Calculated properties

Q: What does r²SCAN+D3(BJ) give for As substituting for Te in BaTe in Pm-3m (1 in 16) (remark: doubtful: the moment doesn't fit the electron count, so bands are partly filled on this k-mesh)?
A: The total spin moment m$_s$ of the cell is 0.778 μB and the largest local spin magnetic moment μ$_{spin}$ is 0.394 μB.

Task: estimate the DD-RSH-CAM result for V substituting for Zr in ZrS3 in P21/m (1 in 8).
Answer: total spin moment m$_s$ of the cell 1 μB and largest local spin magnetic moment μ$_{spin}$ 1.620 μB

Q: What does PBEsol+SOC give for a Re-for-Sr substitution (ReSr) (8-fold site) in SrHfO$_3$ in Cmcm, No. 63 (1 in 8) (remark: doubtful)?
A: The total spin moment m$_s$ of the cell is 2.795 μB, the largest local spin magnetic moment μ$_{spin}$ is 2.310 μB and the max. abs. orbital moment on a single atom is 0.130 μB.

Q: What does LDA give for an As-for-S substitution (AsS) in alpha-YSF (1 in 8)?
A: The total spin moment m$_s$ of the cell is 1 μB and the largest local spin magnetic moment μ$_{spin}$ is 0.608 μB.

Task: estimate the LDA result for a neutral vacancy on the Ta sublattice (VTa) (next to 1 Ni and 3 Ru) in Ta$_2$RuNiSi$_2$ in R3m, No. 160 (24-atom cell) (remark: doubtful).
Answer: total spin moment m$_s$ of the cell 0.393 μB and largest local spin magnetic moment μ$_{spin}$ 0.075 μB

Task: estimate the LDA result for an Au-for-Ca substitution (AuCa) in cubic CaSiO$_3$ perovskite in Pm$\bar{3}$m, No. 221 (1 in 8) (remark: doubtful: the moment doesn't fit the electron count, so bands are partly filled on this k-mesh).
Answer: total spin moment m$_s$ of the cell 0.749 μB and largest local spin magnetic moment μ$_{spin}$ 0.287 μB

Q: What does PBEsol give for a Bi-for-Se substitution (BiSe) (next to 4 Cd) in Cd$_7$HgS$_6$Se$_2$ in P3m1, No. 156 (1 in 6) (remark: doubtful: the moment doesn't fit the electron count, so bands are partly filled on this k-mesh)?
A: The total spin moment m$_s$ of the cell is 0.736 μB and the largest local spin magnetic moment μ$_{spin}$ is 0.195 μB.

Task: estimate the r²SCAN+D3(BJ)-ATM result for a neutral vacancy on the Hg sublattice (VHg) in Cd$_2$HgSe$_3$ in P2$_1$, No. 4 (24-atom cell) (remark: doubtful: the moment doesn't fit the electron count, so bands are partly filled on this k-mesh).
Answer: total spin moment m$_s$ of the cell 0.562 μB and largest local spin magnetic moment μ$_{spin}$ 0.108 μB

Task: estimate the PBEsol+SOC result for Sb substituting for Te (4-fold site) in K6InTe4Cl in P63mc (1 in 8).
Answer: total spin moment m$_s$ of the cell 0.985 μB, largest local spin magnetic moment μ$_{spin}$ 0.247 μB and max. abs. orbital moment on a single atom 0.212 μB

Task: estimate the r²SCAN+rVV10 result for Au substituting for Si in hexagonal diamond Si in P63/mmc (1 in 48).
Answer: total spin moment m$_s$ of the cell 1 μB and largest local spin magnetic moment μ$_{spin}$ 0.081 μB

Q: What does r²SCAN give for Sn substituting for Ni in Ni2GeO4 in Fd-3m (25% Sn) (remark: doubtful: the moment doesn't fit the electron count, so bands are partly filled on this k-mesh)?
A: The total spin moment m$_s$ of the cell is 4.576 μB and the largest local spin magnetic moment μ$_{spin}$ is 1.505 μB.

Task: estimate the LDA result for a neutral vacancy on the N sublattice (VN) (3-fold site) in HPN$_2$ in P2$_1$2$_1$2$_1$, No. 19 (32-atom cell).
Answer: total spin moment m$_s$ of the cell 1 μB and largest local spin magnetic moment μ$_{spin}$ 0.523 μB

Q: What does PBEsol give for a Ni-for-Zn substitution (NiZn) in zinc-blende ZnSe in F$\bar{4}$3m, No. 216 (25% Ni) (remark: doubtful: the moment doesn't fit the electron count, so bands are partly filled on this k-mesh)?
A: The total spin moment m$_s$ of the cell is 1.76 μB and the largest local spin magnetic moment μ$_{spin}$ is 1.043 μB.

Task: estimate the r²SCAN result for a Ru-for-Ir substitution (RuIr) in BaIrRhCu in R3m, No. 160 (1 in 8) (remark: doubtful).
Answer: total spin moment m$_s$ of the cell 9.569 μB

Task: estimate the PBEsol result for a neutral O interstitial defect (O$_\text{i}$) in BeLa$_3$CrS$_7$ in P6$_3$, No. 173 (24-atom cell) (remark: not the ground state).
Answer: total spin moment m$_s$ of the cell 6 μB and largest local spin magnetic moment μ$_{spin}$ 2.687 μB

Q: What does r²SCAN give for a neutral vacancy on the I sublattice (VI) in LiNi$_2$IO$_6$ in R3, No. 146 (40-atom cell) (remark: doubtful: the run may have ended in a false, metastable or unconverged electronic or spin state)?
A: The total spin moment m$_s$ of the cell is 3 μB.